First-principles data

With r²SCAN, we obtain for Bi substituting for Nb in a sheet of NbSSe (25% Bi) (remark: doubtful) a WF of 5.82 eV. With RPBE, we obtain for a (0001)-oriented surface of hcp cadmium (10.6 Å thin film) a WF of 3.57 eV. In the lab, Cd (A3, P63/mmc) shows a work function of 4.1 eV. With GGA-PBEsol, we obtain for substitutional bromine on the sulfur site in a sheet of ordered Hf<sub>0.5</sub>Ti<sub>0.5</sub>SSe (in-plane strain ε<sub>xx</sub> = ε<sub>yy</sub> = -1.6%, 12.5% Br) (remark: doubtful) a WF of 5.26 eV. With LDA, we obtain for a (001)-oriented surface of AuNiSn (I4/mmm, #139) (12.5 Å thin film) a WF of 4.62 eV. With RPBE, we obtain for a (010)-oriented surface of ordered Hf<sub>0.5</sub>Zr<sub>0.5</sub>Si (P2<sub>1</sub>/m, #11) (7.6 Å thin film) a WF of 3.46 eV. With GGA-PBE, we obtain for the (110) surface of zinc-blende NbN (F-43m) (10.1 Å film) a WF of 4.22 eV. As measured, NbN (phase not stated) has a work function of 3.92 eV. With GGA-PBEsol, we obtain for a (110)-oriented surface of rock-salt nickel(II) oxide (8.7 Å thin film) (remark: doubtful) a WF of 4.64 eV. As measured, NiO (NaCl type, Fm-3m) has a work function of 5.55 eV. Calculations on the (110) surface of SnSb (P4/mmm) (8.7 Å film) with GGA-PBE yield a WF of 3.98 eV.